Simulation summary

crystal & symmetry & case & method & remark & result \\
\hline
Fr$_{2}$YInI$_{6}$ & Fm-3m & - & SOGGA11 & - & elastic constant C11 0.36 GPa; elastic constant C12 7.21 GPa; elastic constant C44 3.74 GPa \\
Ti$_{4}$Se$_{5}$ & I4/m & - & MACE-MPA-0 (machine-learned potential) & - & elastic constant C11 96.28 GPa; elastic constant C12 44.24 GPa; elastic constant C13 45.65 GPa; elastic constant C33 157.1 GPa; elastic constant C44 26.92 GPa \\
CaTl$_{2}$SnSe$_{4}$ & I-42m & - & PBE0-1/3 & - & elastic constant C11 39.86 GPa; elastic constant C12 9.31 GPa; elastic constant C13 14.20 GPa; elastic constant C33 67.63 GPa; elastic constant C44 -3.17 GPa \\
SrAg$_{2}$Te$_{2}$ & P-3m1 & - & DFT (PBEsol) & doubtful: the cell is unstable against strain in DFT & elastic constant C11 70.52 GPa; elastic constant C12 39.33 GPa; elastic constant C13 34.23 GPa; elastic constant C33 68.29 GPa; elastic constant C44 -19.69 GPa \\
KCu$_{2}$VO$_{4}$ & I-42m & - & DFT (PBEsol) & doubtful: the cell is unstable against strain in DFT & elastic constant C11 32.82 GPa; elastic constant C12 223.7 GPa; elastic constant C13 73.62 GPa; elastic constant C33 89.30 GPa; elastic constant C44 35.63 GPa \\
ordered Sn$_{0.4375}$Ge$_{0.5625}$ & P3m1 & - & GFN1-xTB (tight binding) & - & elastic constant C11 57.20 GPa; elastic constant C12 77.53 GPa; elastic constant C13 45.13 GPa; elastic constant C33 114.3 GPa; elastic constant C44 17.08 GPa \\
KTl$_{2}$TaSe$_{4}$ & I-42m & - & PET-OMAD-S (machine-learned potential) & - & elastic constant C11 47.59 GPa; elastic constant C12 7.65 GPa; elastic constant C13 7.14 GPa; elastic constant C33 31.16 GPa; elastic constant C44 -3.82 GPa \\
Cs$_{2}$Na$_{2}$OAt$_{2}$ & I4/mmm & - & PET-MAD-S 1.6+D3(BJ) (machine-learned potential) & - & elastic constant C11 20.93 GPa; elastic constant C12 20.85 GPa; elastic constant C13 2.90 GPa; elastic constant C33 25.62 GPa; elastic constant C44 3.14 GPa \\
NiV & Pm-3m & - & PET-OMat-S (machine-learned potential) & doubtful: the cell is unstable against strain in DFT & elastic constant C11 156.5 GPa; elastic constant C12 193.7 GPa; elastic constant C44 67.00 GPa \\
LaAuZnP$_{2}$ & P3m1 & - & PET-OMat-S (machine-learned potential) & doubtful: the cell is unstable against strain in DFT & elastic constant C11 144.8 GPa; elastic constant C12 49.30 GPa; elastic constant C13 37.75 GPa; elastic constant C33 109.9 GPa; elastic constant C44 -4.80 GPa \\
SnPb3Se3Te & R3m & - & GFN1-xTB (tight binding) & - & elastic constant C11 102.4 GPa; elastic constant C12 105.1 GPa; elastic constant C13 -2.94 GPa; elastic constant C33 14.53 GPa; elastic constant C44 11.23 GPa \\
Ni2AuCu3 & P4/mmm & - & optPBE-vdW & - & elastic constant C11 147.4 GPa; elastic constant C12 151.9 GPa; elastic constant C13 138.1 GPa; elastic constant C33 171.6 GPa; elastic constant C44 89.91 GPa \\
Mo4GeC2Sb & P-6m2 & - & DFT (PBEsol) & doubtful: the cell is unstable against strain in DFT & elastic constant C11 300.2 GPa; elastic constant C12 161.2 GPa; elastic constant C13 180.3 GPa; elastic constant C33 320.3 GPa; elastic constant C44 -33.52 GPa \\
CsLi$_{2}$Sb & Fm-3m & - & SevenNet-l3i5 (machine-learned potential) & doubtful: the cell is unstable against strain in DFT & elastic constant C11 48.10 GPa; elastic constant C12 12.99 GPa; elastic constant C44 -39.83 GPa \\
K$_{2}$BaS$_{2}$ & I4/mmm & - & WC & doubtful: the cell is unstable against strain in DFT & elastic constant C11 58.75 GPa; elastic constant C12 12.30 GPa; elastic constant C13 11.77 GPa; elastic constant C33 81.99 GPa; elastic constant C44 -13.14 GPa \\
Nb3Ge2Sn & P3m1 & - & PET-OMat-S (machine-learned potential) & - & elastic constant C11 103.5 GPa; elastic constant C12 99.50 GPa; elastic constant C13 72.17 GPa; elastic constant C33 93.88 GPa; elastic constant C44 15.84 GPa \\
CoRh$_{2}$Au & I-4m2 & - & SevenNet-l3i5 (machine-learned potential) & - & elastic constant C11 210.0 GPa; elastic constant C12 225.8 GPa; elastic constant C13 171.9 GPa; elastic constant C33 283.4 GPa; elastic constant C44 60.81 GPa \\
ordered Cd$_{0.5}$Zn$_{0.5}$O & P-4m2 & on the lattice of MgZnO2 & DFT (LDA) & - & elastic constant C11 262.2 GPa; elastic constant C12 265.4 GPa; elastic constant C13 265.3 GPa; elastic constant C33 229.7 GPa; elastic constant C44 -176.1 GPa \\
Sr$_{2}$LaFeO$_{6}$ & Fm-3m & - & DFT (PBEsol) & not the ground state & elastic constant C11 266.9 GPa; elastic constant C12 75.65 GPa; elastic constant C44 -29.21 GPa; largest spin moment on one atom 2.341 μB \\
LiRbHgTe & F-43m & - & DFT (PBEsol) & doubtful: the cell is unstable against strain in DFT & elastic constant C11 34.62 GPa; elastic constant C12 13.30 GPa; elastic constant C44 -28.11 GPa \\
SrPdCd$_{4}$ & F-43m & - & DFT (PBEsol) & doubtful: the cell is unstable against strain in DFT & elastic constant C11 96.02 GPa; elastic constant C12 49.26 GPa; elastic constant C44 -23.63 GPa \\
YScCu$_{2}$O$_{2}$S$_{2}$ & P4mm & - & SevenNet-0+D3(BJ) (machine-learned potential) & doubtful: the cell is unstable against strain in DFT & elastic constant C11 192.5 GPa; elastic constant C12 90.37 GPa; elastic constant C13 83.23 GPa; elastic constant C33 143.5 GPa; elastic constant C44 -2.61 GPa \\
Sc$_{2}$GeMoO$_{8}$ & I-4 & - & DFT (PBEsol) & - & elastic constant C11 328.9 GPa; elastic constant C12 148.2 GPa; elastic constant C13 94.44 GPa; elastic constant C33 256.7 GPa; elastic constant C44 -1.65 GPa \\
InNbF$_{6}$ & Fm-3m & - & PET-MAD-S 1.6 (machine-learned potential) & - & elastic constant C11 25.46 GPa; elastic constant C12 16.45 GPa; elastic constant C44 -5.93 GPa \\